Computed values

| Crystal | Symmetry | Functional | Specific surface energy [J m-2] |
|---|---|---|---|
| LiIn2S4(100) surface | Fd-3m, No. 227 | r2SCAN+rVV10 | 0.28 |